First-principles data

1. Al2BPAs2 (space group P3m1), (11-20) surface, 7.5 Å film: DFT-LDA (remark: doubtful: it includes the strain energy of another functional's geometry) surface energy per unit area 0.6 J m-2
2. Zr2Ti3Ge4 (space group P21/c), (010) surface, 6.9 Å film: HSE06 hybrid DFT (remark: doubtful: it includes the strain energy of another functional's geometry) surface energy per unit area 2.2 J m-2
3. MoAl(1 0 0) surface (space group P4/nmm), 6.4 Å film: SOGGA surface energy per unit area 2.9 J m-2
4. CeNbO4 (space group I41/a), (001) surface, 5.6 Å film: SevenNet-l3i5 (machine-learned potential) surface energy per unit area 0.6 J m-2
5. LaPdAuGe$_2$(1 0 0) surface (space group P4/nmm), 4.4 Å film: vdW-DF-cx (remark: doubtful: it includes the strain energy of another functional's geometry) surface energy per unit area 1.4 J m-2
6. FeCo5Ni12 (space group Cmmm), (100) surface, 10.4 Å film: r2SCAN+rVV10 (remark: doubtful: it includes the strain energy of another functional's geometry) surface energy per unit area 2.9 J m-2
7. Pd8SnSb2 (space group C2/m), (100) surface, 13.8 Å film: HSE06 hybrid DFT (remark: doubtful: it includes the strain energy of another functional's geometry) surface energy per unit area 1.0 J m-2
8. Ra$_2$MgF$_6$(1 0 0) surface (space group I4/mmm), 6.1 Å film: HSE12 (remark: doubtful: it includes the strain energy of another functional's geometry) surface energy per unit area 0.5 J m-2
9. WRu$_3$Si$_2$(1 0 1) surface (space group P4/mmm), 11.0 Å film: rev-vdW-DF2 (remark: doubtful: it includes the strain energy of another functional's geometry) surface energy per unit area 3.0 J m-2
10. SnHg3Se4 (space group I-42m), (100) surface, 12.5 Å film: HSE06 hybrid DFT (remark: doubtful: it includes the strain energy of another functional's geometry) surface energy per unit area 0.2 J m-2
11. Mg5CdS6 (space group C2/m), (010) surface, 5.5 Å film: r2SCAN meta-GGA surface energy per unit area 1.2 J m-2
12. Ta$_9$Nb$_2$(0 0 1) surface (space group C2/m), 10.9 Å film: DFT (PBEsol) surface energy per unit area 3.0 J m-2
13. Cd$_2$Hg$_2$STe$_3$(11-20) surface (space group R3m), 6.7 Å film: HSE06 hybrid DFT (remark: doubtful: it includes the strain energy of another functional's geometry) surface energy per unit area 0.2 J m-2
14. HfTa$_5$Mo$_4$(1 0 1) surface (space group P4/mmm), 6.3 Å film: DFT (PBEsol) surface energy per unit area 3.2 J m-2
15. InGa$_3$Al$_2$P$_6$(1 0 0) surface (space group C2), 5.9 Å film: r2SCAN+D3(BJ)-ATM surface energy per unit area 1.1 J m-2
16. GdCu2In (space group Fm-3m), (110) surface, 9.3 Å film: HSE06 hybrid DFT (remark: doubtful: it includes the strain energy of another functional's geometry) surface energy per unit area 1.2 J m-2
17. Ta$_8$Ag(1 0 0) surface (space group I4/mmm), 9.6 Å film: r2SCAN meta-GGA surface energy per unit area 3.2 J m-2
18. GdPtP(11-20) surface (space group P-6m2), 4.1 Å film: DFT (PBEsol) surface energy per unit area 1.6 J m-2
19. Sc2ZrN3 (space group P-3m1), (10-10) surface, 8.3 Å film: optB88-vdW (remark: doubtful: it includes the strain energy of another functional's geometry) surface energy per unit area 3.1 J m-2
20. Cu$_3$Al$_5$(1 0 0) surface (space group C2/m), 13.9 Å film: AM05 (remark: doubtful: it includes the strain energy of another functional's geometry) surface energy per unit area 1.4 J m-2
21. Ni$_3$Cu(11-20) surface (space group R-3m), 4.9 Å film: HSE06 hybrid DFT (remark: doubtful: it includes the strain energy of another functional's geometry) surface energy per unit area 1.8 J m-2
22. ferberite (FeWO$_4$), (0 0 1) face, 7.4 Å film: BEEF-vdW (remark: doubtful: it includes the strain energy of another functional's geometry) surface energy per unit area 0.9 J m-2
23. Ca$_3$Mg$_2$Ag(1 1 0) surface (space group P4/mmm), 5.2 Å film: DFT (PBEsol) surface energy per unit area 0.6 J m-2
24. rock-salt CrN(0 0 1) surface (space group Fm-3m), 6.1 Å film: DFT (PBEsol) (remark: not the ground state) surface energy per unit area 0.9 J m-2
25. Mg4PdZn2 (space group R-3m), (0001) surface, 7.2 Å film: DFT (PBEsol) surface energy per unit area 0.8 J m-2
26. BeCd$_2$SeTe$_2$(1 0 0) surface (space group I-4m2), 10.6 Å film: HSE06 hybrid DFT surface energy per unit area 0.3 J m-2
27. PdNiZnIn(1 1 0) surface (space group F-43m), 10.9 Å film: HSE06 hybrid DFT (remark: doubtful: it includes the strain energy of another functional's geometry) surface energy per unit area 1.1 J m-2
28. UTcC$_2$(0 0 1) surface (space group Pnma), 11.0 Å film: DFT (PBEsol) surface energy per unit area 3.0 J m-2
29. Ti$_4$GeSi(1 0 1) surface (space group P4/mcc), 7.7 Å film: r2SCAN+SOC (remark: doubtful: it includes the strain energy of another functional's geometry) surface energy per unit area 2.1 J m-2
30. Ag$_4$CuS$_2$(0001) surface (space group R-3m), 14.2 Å film: PET-OMat-S (machine-learned potential) surface energy per unit area 0.1 J m-2
31. LiCeSn$_2$(0 0 1) surface (space group Cmcm), 9.0 Å film: DFT (PBEsol) surface energy per unit area 0.6 J m-2
32. MnFe3Ni2 (space group P4mm), (110) surface, 6.0 Å film: r2SCAN meta-GGA (remark: doubtful: this method may have relaxed the cell to another structure than the given one) surface energy per unit area 2.1 J m-2